{"formula": "amorphous InGaZnO4", "case": "O atom (bonded to 1 In, 1 Ga and 1 Zn; 2.97 Å from the defect) at an O vacancy holding one H (charge -1; as H on metal; the missing O was bonded to 2 Ga and 2 Zn; nearest metals Zn at 2.0 Å, Ga at 2.0 Å, Zn at 2.0 Å, Ga at 2.4 Å and Zn at 3.3 Å)", "xc": "r²SCAN", "remark": "not checked against measurements; a learned potential made the glass; metals trap two of the electrons, and in HSE06 such forms are almost never as stable as charge +1; without the cell's charged background, about 0.2 eV higher per unit of positive charge; with the core hole its sign may differ", "initial-state contribution to the O 1s binding energy shift from the average over O atoms in the defect-free film [eV]": -0.11, "initial-state ΔBE(O 1s) vs. the same atom without the defect [eV]": -0.20}